Computed values

1. Cl-covered Ge(111), reaction AsH3(g) + Cl* → AsH2* + HCl(g) (exchange with a surface group; the two bonds swap partners) at a surface Ge atom, 1.25 nm² cell: RPBE//r²SCAN+rVV10 (remark: not checked against measurements) adsorption energy prior to reaction, negative for binding 0.06 eV, ΔE_rxn from the separated reactants to the separated products 0.08 eV, reaction energy to the adsorbed product state, referenced to the separated reactants, before desorption 0.11 eV, E_des of the gaseous product -0.03 eV
2. the gas-phase reaction Si(NHtBu)(NMe2)3 → Si(NH2)(NMe2)3 + Me2C=CH2: ωB97M(2)//PBE0-D3(BJ) (remark: not checked against measurements) Δ‡H at 298 K (one step) 295.6 kJ mol⁻¹